{"formula": "*Al(CH₂CHCH₂)I₂ → *Al(CH₂CHCH₂)I + *I on the Al/Ir-terminated IrAl(110) facet", "xc": "harmonic transition-state theory on RPBE//rev-vdW-DF2", "lg(k_fwd/s⁻¹) at 200 °C": 9.4, "lg(k_fwd/s⁻¹) at 300 °C": 9.9, "lg(k_fwd/s⁻¹) at 400 °C": 10.2, "log10 kb (s⁻¹ per site, unit coverages) at 300 °C": 7.9, "log10 of the reactive sticking coefficient at 300 °C": 0.0}
{"formula": "monoclinic HfO2", "sg": "P21/c", "case": "N on O's site next to interstitial H, on the O site with 3 Hf neighbours at a mean 2.08 Å, net spin 1 μB at charge +1 and 0 μB at charge 0", "xc": "DFT-r2SCAN", "remark": "one charge is never the lowest (negative U)", "total mass-weighted distortion ΔQ (+1/0) [amu^½ Å]": 2.65, "maximum displacement of any atom between the q = +1 and q = 0 geometries [Å]": 0.22}
{"formula": "O vacancy with added H near the amorphous HfO₂/amorphous In₃GaZn₂O₈ interface", "case": "a-In₃GaZn₂O₈ side of interface 1, d = 1.2 Å", "xc": "DFT-HSE06", "remark": "one site in one model; the passivant doesn't stay bonded at the defect; not checked against measurements", "Eb(H) at constant q = +1 (vs. free H atom, Eb > 0 means bound) [eV]": 3.59}
{"formula": "N substituting for one Ni atom at a depth of 0.3 Å in Ni/Si-terminated NiSi(111)", "case": "lattice parameters b < a < c, N moves off the lattice site on relaxation", "xc": "rev-vdW-DF2", "remark": "this method missed its lab check on pure metals", "N-for-Ni substitutional energy with μ(N) = E(NH₃, gas) − (3/2)E(H₂, gas) and μ(Ni) = E(FM bulk Ni) per atom [eV]": 1.08, "energy of segregation from the corresponding site 4.0 Å deep to this site (negative if favorable) [eV]": -1.21}
{"formula": "gas-phase reaction ZnH(OtBu) → ZnH + OtBu", "xc": "PBE0-D3(BJ)", "remark": "not checked against measurements", "BDE at 298 K [kJ/mol]": 353.0, "reaction entropy at 298 K and 1 bar [J/(mol K)]": 152}
{"formula": "alpha-quartz O₂Si", "sg": "P3₂21", "case": "Siᵢ defect, net magnetization 0 μB (q = +4), 1 μB (q = +3), metastable geometry for q = +3", "xc": "HISS", "remark": "one charge is never the lowest (negative U); an unsure charge correction; the carrier changes its orbital on the way; one vibration describes it poorly; from an extrapolated curve; such barriers missed their lab check, and real ones can be far lower", "Marcus barrier height for electron trapping at the defect with charge +4 [eV]": 0.13, "non-radiative hole-capture barrier by Marcus theory, starting from charge state +3 [eV]": 0.00}
{"formula": "SiSiSi* → Si₂* + Si* on Ir(211)", "xc": "r²SCAN+rVV10//rev-vdW-DF2", "remark": "the same calculation in rev-vdW-DF2 missed its lab check; an adsorbate's atoms are at most weakly bonded to each other; the barrier may be too low, as DFT didn't follow the whole path", "activation barrier relative to the adsorbed reactant [eV]": 0.66}
{"formula": "CCHCHCHC(ads) → CHCHC(ads) + CHC(ads) on TaSi₂(101̄2) with Si termination", "xc": "rev-vdW-DF2", "remark": "this method missed its lab check; the surface itself rearranges", "activation barrier relative to the adsorbed reactant [eV]": 0.86}